Computed values

crystal & space group & case & theory & result & expt. \\
\hline
H8 La2 Sr1 & #139 & - & HSE06 & volume 12.1 Å³ per atom & - \\
Cl3 Mn1 Rb1 & #182 & - & r2SCAN+U & formation energy -1.89 eV per atom & Cl3 Mn1 Rb1 (hexagonal, hexagonal BaTiO3 type, P63/mmc): formation enthalpy = -224.7 kcal/mol (298 K, solution calorimetry) \\
Al2 Eu1 O6 Y1 & #26 & - & PBE & density 6.13 g/cm³; energy above competing phases 29 meV/atom; cohesive energy 6.29 eV/atom; states at Fermi level 0.50 per eV per atom & - \\
N1 S4 Ti1 & #2 & - & HSE06 & computed least direct gap 1.38 eV & - \\
BiCrO4 & I41/a & bands: r2scan & constrained RPA (on r2SCAN's bands without spin) & repulsion U in the frontier d bands by constrained RPA 2.5 eV; Hund's coupling J in the frontier d bands by constrained RPA 0.34 eV; ratio U/W of the frontier d bands by constrained RPA 1.94; ratio of the cost of moving an electron between two ions to its orbitals' spread by hopping 1.69 & - \\
As1 Co2 Sc1 & #225 & - & r2SCAN & volume 13.1 Å³ per atom & - \\
Cu1 In1 Mg1 Pd1 & #216 & - & r2SCAN & formation energy -0.40 eV per atom & - \\
ReTcCoP & I-4 & - & r2SCAN & volume 12.5 Å³ per atom & - \\